Calculated properties

The (2 0 -1) facet of GdLi2SiN3 (C2/m) was studied in DFT-r2SCAN (remark: perhaps lowered by a distortion), where its surface energy γ equals 0.8 J/m2.
The (1 0 1) facet of SnFeNb (Pnma) was studied in DFT-r2SCAN, where its surface energy γ equals 1.3 J/m2.
Within DFT-r2SCAN, the (2 0 -1) facet of Ti4Ba4Ge5O22 (C2/m) is found to have a surface energy γ of 0.9 J/m2.
Within r2SCAN+rVV10, the (1 1 2) facet of BiAu3Pt2Pd4 (Imm2) is found to have a surface energy γ of 1.7 J/m2.
Within DFT-r2SCAN, the (1 1 0) facet of Zn26CuO27 (I4/mmm) is found to have a surface energy γ of 0.8 J/m2.
Within DFT-r2SCAN, the (10-11) facet of In4Pd20B3 (P-3m1) is found to have a surface energy γ of 1.3 J/m2.
The (001) surface of Ba2PdPb (P21/m) was studied in DFT-PBEsol, where its surface energy γ equals 0.3 J/m2.
The (111) surface of Ti3Cu3O (Fd-3m) was studied in DFT-r2SCAN, where its surface energy γ equals 1.9 J/m2.